Y2Ni2Cu (Immm, #71); r2SCAN meta-GGA; resistivity times mean free path along worst axis: 24.7 ×10⁻¹⁶ Ω m²
Hf3NiPd3As4 (Pm, #6); r2SCAN meta-GGA; resistivity times mean free path along worst axis: 340 ×10⁻¹⁶ Ω m²